{"formula": "Sn₅Ge₃Si₂", "sg": "Cm, No. 8", "xc": "PET-MAD-S 1.6 (machine-learned potential)", "bulk modulus B [GPa]": 53}
{"formula": "YSc₂AlN₄", "sg": "R3m, No. 160", "xc": "MACE-MPA-0 (machine-learned potential)", "bulk modulus B [GPa]": 190}
{"formula": "In₃GaS₆", "sg": "R3, No. 146", "xc": "PBE", "bulk modulus B [GPa]": 73}
{"formula": "Cd₃Hg₃SeS₂Te₃", "sg": "Cm, No. 8", "xc": "Stillinger-Weber (force field)", "bulk modulus B [GPa]": 50}